| Formula | System | Theory | Remark | Nuclear quadrupole coupling constant C_Q of ¹⁷O [MHz] |
|---|---|---|---|---|
| amorphous In-Ga-Zn oxide (In:Ga:Zn = 1:1:2) | O atom (bonded to 2 In and 2 Zn; 3.68 Å from the defect) at interstitial H (charge +1; as a hydroxyl; nearest metals Zn at 2.3 Å, In at 2.6 Å, In at 2.8 Å, Ga at 2.8 Å and Zn at 3.3 Å) | HSE06 on r2SCAN geometries | such values missed their lab check; a learned potential made the glass | -2.67 |